DFT results

At the optB88-vdW level, CuAgSn6 [R-3, No. 148] shows a density of states within about 0.2 eV of the Fermi level of 0.452 states/eV per atom.
At the SG4 level, Hf3VC3N [Cm, No. 8] (cell parameters taken from Ti3VC3N) shows a density of states within about 0.2 eV of the Fermi level of 0.213 states/eV per atom.